Simulation summary

crystal  space group  method  result
KInSTe  Pmm2  r²SCAN  density ρ 3.530 g cm⁻³; ⟨d_NN⟩ 2.730 angstrom; lattice constant a 4.146 angstrom; unit cell dimension b 4.498 angstrom; unit cell dimension c 7.911 angstrom; average distance from the In site to its 4 nearest neighbors 2.661 angstrom
Sr2ScNbO6  C2/c  PBEsol  density ρ 5.266 g cm⁻³; ⟨d_NN⟩ 2.113 angstrom; lattice constant a 7.972 angstrom; unit cell dimension b 8.094 angstrom; unit cell dimension c 7.996 angstrom; angle β between the conventional lattice vectors a and c 90.02 degrees